DFT results

When a two-dimensional structure of Ga1 In1 Te2 is calculated with LDA, the mean in-plane Young's modulus of the sheet is 52.68 N/m.